Simulation summary

derived from AMSET without the carriers' screening of phonons (r2SCAN's bands fitted to HSE06's, with spin-orbit coupling), and from the phonons' Boltzmann equation (r2SCAN+rVV10) gives CdBeSe2 (space group Pna21, #33) a ZT_max (p-type, T = 300 K, calculated κph) of 0.0185.
derived from AMSET without the carriers' screening of phonons (r2SCAN's bands fitted to HSE06's, with spin-orbit coupling), and from the phonons' Boltzmann equation (r2SCAN+rVV10) gives ordered KTe0.5Se1.5 (space group P21/c, #14) a ZT_max (p-type, T = 300 K, calculated κph) of 0.0198.
derived from AMSET without the carriers' screening of phonons (r2SCAN's bands fitted to HSE06's, with spin-orbit coupling), and from the phonons' Boltzmann equation (r2SCAN+rVV10) predicts that Ga4SnSb2Se (space group I-42m, #121) has a ZT_max (p-type, T = 300 K, calculated κph) of 0.0449.
derived from AMSET without the carriers' screening of phonons (r2SCAN's bands fitted to HSE06's, with spin-orbit coupling), and from the phonons' Boltzmann equation (r2SCAN+rVV10) predicts that AgIn3P2Te2 (space group P-4m2, #115) has a ZT_max (p-type, T = 300 K, calculated κph) of 0.065.
derived from AMSET without the carriers' screening of phonons (r2SCAN's bands fitted to HSE06's, with spin-orbit coupling), and from the phonons' Boltzmann equation (r2SCAN) gives CdIn2GeN4 (space group Pmn21, #31) (temperature: 300) a ZT_max (p-type, T = 300 K, calculated κph) of 0.0094.
derived from AMSET without the carriers' screening of phonons (r2SCAN's bands fitted to HSE06's, with spin-orbit coupling), and from the phonons' Boltzmann equation (r2SCAN+rVV10) predicts that CuZn2GaTe4 (space group I-42m, #121) has a ZT_max (p-type, T = 300 K, calculated κph) of 0.026.
derived from AMSET without the carriers' screening of phonons (r2SCAN's bands fitted to HSE06's, with spin-orbit coupling), and from the phonons' Boltzmann equation (r2SCAN) predicts that Ag2CdSiS4 (space group I-42m) has a ZT_max (p-type, T = 300 K, calculated κph) of 0.208.
derived from AMSET without the carriers' screening of phonons (r2SCAN's bands fitted to HSE06's, with spin-orbit coupling), and from the phonons' Boltzmann equation (r2SCAN+rVV10) predicts that CdAlSbS (space group R3m, #160) has a ZT_max (p-type, T = 300 K, calculated κph) of 0.0157.
derived from AMSET without the carriers' screening of phonons (r2SCAN's bands fitted to HSE06's, with spin-orbit coupling), and from the phonons' Boltzmann equation (r2SCAN+rVV10) predicts that CuHg2AlTe4 (space group Pmn21, #31) has a ZT_max (p-type, T = 300 K, calculated κph) of 0.14.
derived from AMSET without the carriers' screening of phonons (r2SCAN's bands fitted to HSE06's, with spin-orbit coupling), and from the phonons' Boltzmann equation (r2SCAN+rVV10) gives ordered Mg0.5Cd0.5Se (space group P-4m2, #115) a ZT_max (p-type, T = 300 K, calculated κph) of 0.0212.
derived from AMSET without the carriers' screening of phonons (r2SCAN's bands fitted to HSE06's, with spin-orbit coupling), and from the phonons' Boltzmann equation (r2SCAN) predicts that MgAl2GeN4 (space group I-42m, #121) has a ZT_max (p-type, T = 300 K, calculated κph) of 0.0080.
derived from AMSET without the carriers' screening of phonons (r2SCAN's bands fitted to HSE06's, with spin-orbit coupling), and from the phonons' Boltzmann equation (r2SCAN+rVV10) gives Sc2GeTe4 (space group C2/m, #12) (temperature: 300, bands: hse06, carriers: holes, doping: 19) a ZT_max (p-type, T = 300 K, calculated κph) of 0.2239.
derived from AMSET without the carriers' screening of phonons (r2SCAN's bands fitted to HSE06's, with spin-orbit coupling), and from the phonons' Boltzmann equation (r2SCAN+rVV10) gives Mg2GeSe4 (space group Pnma) a ZT_max (p-type, T = 300 K, calculated κph) of 0.0243.
derived from AMSET without the carriers' screening of phonons (r2SCAN's bands fitted to HSE06's, with spin-orbit coupling), and from the phonons' Boltzmann equation (r2SCAN) predicts that MgIn2N2 (space group R-3m, #166) has a ZT_max (p-type, T = 300 K, calculated κph) of 0.071.
derived from AMSET without the carriers' screening of phonons (r2SCAN's bands fitted to HSE06's, with spin-orbit coupling), and from the phonons' Boltzmann equation (r2SCAN+rVV10) predicts that ZnIn2SnP4 (space group I-42m, #121) has a ZT_max (p-type, T = 300 K, calculated κph) of 0.0159.